{"compound": "outward O diffusion at Al3Sc(111) (Al/Sc termination)", "system": "O coverage 4.6 atoms/nm² (4 per cell), most weakly bound atom moving from its most stable subsurface site (depth ≤ 2.15 Å) to its most stable surface site, the rest staying adsorbed", "method": "RPBE on rescaled rev-vdW-DF2 geometries", "remark": "not checked against measurements", "E_a (overall, without ZPE) [eV]": 0.06}
{"compound": "Nb(110) with 0.8 Cl per nm² on its terrace", "system": "etch step *Nb + *Cl → NbCl(g) (the Nb is an adatom, and takes Cl from the terrace), 1.23 nm² cell", "method": "RPBE//r²SCAN+rVV10", "remark": "not checked against measurements; the open-shell product is less sure; the saddle may be that of another motion", "overall barrier including desorption (largest rise from any state to a later one) [eV]": 4.82}
{"compound": "α-cristobalite SiO2(101) with 4.9 Q3 silanols (single Si-OH) per nm²", "system": "reaction O-H* + Zr(NEtMe)4 → O-Zr(NEtMe)3* + HNEtMe (first ligand exchange), in-plane supercell area 1.63 nm²", "method": "ωB97M-V//r²SCAN+rVV10", "remark": "r2SCAN+rVV10 missed its lab check on barriers; no saddle was found; other bonds change too", "overall energy barrier including desorption (largest rise from any state to a later one) [eV]": 0.30}
{"compound": "outward H diffusion at Ir(111)", "system": "15.5 H/nm² adlayer (9/cell), weakest-bound atom, 2.15–4.3 Å deep → subsurface ≤ 2.15 Å deep, most stable site of each range, rest on the surface", "method": "RPBE on rescaled rev-vdW-DF2 geometries", "remark": "not checked against measurements", "E_a (overall, without ZPE) [eV]": 0.26}
{"compound": "outward H diffusion at Rh(100)", "system": "1.7 H atoms/nm², from the lowest-energy site at a depth of 2.15–4.3 Å to the lowest-energy site within 2.15 Å below the surface", "method": "rev-vdW-DF2", "E_a (overall, without ZPE) [eV]": 0.46, "ΔE_ZPE (transition state minus initial state) [eV]": 0.08, "attempt frequency at 300 °C [s⁻¹]": 6.1e+12}
{"compound": "hydrogen-terminated (100) surface of Si0.5Ge0.5 (2×1 reconstruction, one H per dimer atom)", "system": "reaction Si-H* + SiH(NMe2)3 → Si-SiH(NMe2)2* + HNMe2 (ligand exchange on a hydrogen-ended surface), in-plane supercell area 1.22 nm²", "method": "rev-vdW-DF2//r²SCAN+rVV10", "remark": "not checked against measurements; includes a rearrangement after desorption; one random arrangement of the alloy", "overall energy barrier including desorption (largest rise from any state to a later one) [eV]": 1.10}
{"compound": "Ti(0001) with a terrace F coverage of 0.8 nm⁻²", "system": "etch step *TiF2 + *F → TiF3(g) (the Ti is an adatom, and takes F from the terrace), 1.19 nm² slab cell", "method": "r²SCAN+rVV10", "remark": "not checked against measurements; r2SCAN+rVV10's magnetism here may be an artefact; the open-shell product is less sure", "overall barrier including desorption (largest rise from any state to a later one) [eV]": 4.21}
{"compound": "amorphous InGaZnO4 with 6.9 OH per nm²", "system": "etch step *In + *OH + HI(g) → *In-I + H2O(g) (HI turning OH into H2O, with its I going to In), 1.16 nm² cell", "method": "ωB97M-V//r²SCAN+rVV10", "remark": "not checked against measurements; a better way to the gas may need less; no saddle was found; one patch of a glass that a learned potential made; the barrier from the intact adsorbed state is unknown; the surface is metastable, as it has a lower form", "overall barrier including desorption (largest rise from any state to a later one) [eV]": 0.47}
{"compound": "F-covered amorphous HfO2 (6.7 F atoms/nm²)", "system": "etch step *HfF4 + *O + HF(g) + HF(g) → *HfF4-F + *O-H + HF(g) (HF splitting its H-F bond over HfF4 and O, with a second HF as the proton's relay), Hf site with initial d(Hf–O) = 1.96, 2.03, 2.03 Å and d(Hf–F) = 2.16, 2.18, 2.25, 2.43 Å, 1.19 nm² supercell", "method": "r²SCAN+rVV10", "remark": "not checked against measurements; a barrierless path may exist; a higher saddle may lie on the way; one patch of a glass that a learned potential made; one site of one small amorphous model; other bonds change too; the saddle covers only a later part of the step; the saddle may be that of another motion; the surface is metastable, as it has a lower form", "overall barrier including desorption (largest rise from any state to a later one) [eV]": 1.07}
{"compound": "Ru(0001) with a terrace Cl coverage of 1.0 nm⁻²", "system": "etch step *RuOCl + *Cl → RuOCl2(g) (the Ru is an adatom, and takes Cl from the terrace), 1.01 nm² slab cell", "method": "RPBE//r²SCAN+rVV10", "remark": "not checked against measurements; a higher saddle may lie on the way; its electronic state is in doubt; the open-shell product is less sure", "overall barrier including desorption (largest rise from any state to a later one) [eV]": 3.83}
{"compound": "inward diffusion of C at the Si-terminated NbSi2(10-12) surface", "system": "1.0 C atoms/nm², from its most stable site on the surface to that up to 2.15 Å deep", "method": "RPBE on rescaled rev-vdW-DF2 geometries", "remark": "not checked against measurements", "E_a (overall, without ZPE) [eV]": 1.13}
{"compound": "dimerized Si(100)-(2×1) with one terminal Si-Cl bond per dimer atom", "system": "etch step (*Si)2(*SiCl)Si• + ClF3(g) → (*Si)2(*SiCl)SiF + ClF2(g) (the dangling bond taking F from ClF3), A_cell = 1.18 nm²", "method": "RPBE//r²SCAN+rVV10", "remark": "r2SCAN+rVV10 missed its lab check on barriers; a structure isn't fully relaxed; no saddle was found; other bonds change too; semilocal DFT tends to lower or remove radicals' barriers", "overall energy barrier (largest increase from any state to a subsequent one, including desorption) [eV]": 1.64}